Simulation summary

RbIr4GaAl2Ge in P4/nmm by HSE06 hybrid DFT → theoretical E_gap 0.0 eV
Rb2AgVSe4 in Fddd by HSE06 hybrid DFT → theoretical E_gap 1.6 eV
ordered Cs1.75Li0.25PtBr2Cl4 in P-4m2 by HSEsol → theoretical E_gap 2.8 eV
Tb2Br3 in C2/m by HSE06 hybrid DFT (remark: 4f levels left out) → theoretical E_gap 1.2 eV
Zr2RuPd2Pb2 in I4/mmm by r2SCAN meta-GGA → theoretical E_gap 0.0 eV
Pr2Ti3O9 in Pnma by HSE06 hybrid DFT (remark: 4f levels left out) → theoretical E_gap 3.8 eV
ScHfN2 in R-3m by DFT (PBEsol) → theoretical E_gap 0.0 eV
CsIn2AsSe2 in P-4m2 by r²SCAN+rVV10 → theoretical E_gap 1.0 eV
Hf7SnO16 in P1 by HSE06 hybrid DFT → theoretical E_gap 5.0 eV
Lu2Ti3O7S2 in Pbcm by HSE06 hybrid DFT → theoretical E_gap 1.9 eV
BeGaAl2GeN5 in Cmc21 by HSE06 hybrid DFT → theoretical E_gap 4.0 eV
SrNb3F9 in P-1 by evGW0 → theoretical E_gap 3.5 eV